ordered Ba₀.₅Sr₀.₅CaOTe (No. 156), (0001) in-plane biaxial strain of +2.4%
functional: DFT (PBEsol)
strain energy per atom: 5.220 meV/atom
average in-plane stress (σ_xx + σ_yy)/2 (tensile > 0): 1.177 GPa

YRhH₆ (yttrium rhodium hydride) (No. 166)
functional: PET-OMAD-S (machine-learned potential)
bulk modulus K: 89 GPa